Computed values

Calculations on cleavage of the La(OH)–O bond in gas-phase LaO(OH) with B2GP-PLYP-D3(BJ)//ωB97X-D3(BJ) (remark: not checked against measurements) yield a bond dissociation energy at 0 K of 7.12 eV.
With PBE0-D3(BJ)//ωB97X-D3(BJ), we obtain for vapor-phase Zr(NH2)3 splitting into neutral Zr(NH2)2 and NH2 fragments (remark: not checked against measurements; a ground state's spin is unsure) a bond dissociation energy at 0 K of 4.44 eV.
With PBE0-D3(BJ)//ωB97X-D3(BJ), we obtain for the gas-phase dissociation Hf(MeCp)(NMe2)2 → Hf(NMe2)2 + MeCp (remark: not checked against measurements) a bond dissociation energy at 0 K of 4.18 eV.
With CCSD(T)//ωB97X-D3(BJ), we obtain for vapor-phase CH2CN splitting into neutral CN and CH2 fragments (parent molecule: cyanomethyl radical) (remark: not checked against measurements) a bond dissociation energy at 0 K of 5.81 eV.
Calculations on the gas-phase dissociation triazole → C2H2N3 (SMILES C1=NC=N[N]1) + H (parent molecule: 1,2,4-triazole) with ωB97M-V//ωB97X-D3(BJ) (remark: not checked against measurements) yield a bond dissociation energy at 0 K of 4.63 eV.
With PBE0-D3(BJ)//ωB97X-D3(BJ), we obtain for the gas-phase dissociation LaCp → La + Cp (remark: not checked against measurements; a ground state's spin is unsure; an atom's spin-orbit lowering may be too small) a bond dissociation energy at 0 K of 4.10 eV.
With PBE0-D3(BJ)//ωB97X-D3(BJ), we obtain for the gas-phase dissociation MoCp2(OH) → MoCp2 + OH (remark: not checked against measurements) a bond dissociation energy at 0 K of 3.02 eV.
With ωB97M-V//ωB97X-D3(BJ), we obtain for the gas-phase dissociation SiMe(NH2) → SiMe + NH2 (remark: not checked against measurements) a bond dissociation energy at 0 K of 4.58 eV.
With r2SCAN-D4//ωB97X-D3(BJ), we obtain for the gas-phase dissociation PCl2(OSiMe3) → PCl(OSiMe3) + Cl (remark: not checked against measurements) a bond dissociation energy at 0 K of 3.49 eV.
With ωB97M-V//ωB97X-D3(BJ), we obtain for cleavage of the CI2–Cl bond in gas-phase CClI2 (remark: not checked against measurements) a bond dissociation energy at 0 K of 3.18 eV.
Calculations on cleavage of the HfH2–F bond in gas-phase HfH2F with ωB97M-V//ωB97X-D3(BJ) (remark: not checked against measurements; a structure keeps a stray imaginary mode; spin-contaminated) yield a bond dissociation energy at 0 K of 7.03 eV.
With PBE0-D3(BJ)//ωB97X-D3(BJ), we obtain for the gas-phase dissociation OMCTS → C8H23O4Si4 (SMILES [CH2][Si]1(C)O[Si](C)(C)O[Si](C)(C)O[Si](C)(C)O1) + H (parent molecule: octamethylcyclotetrasiloxane) (remark: not checked against measurements) a bond dissociation energy at 0 K of 4.21 eV.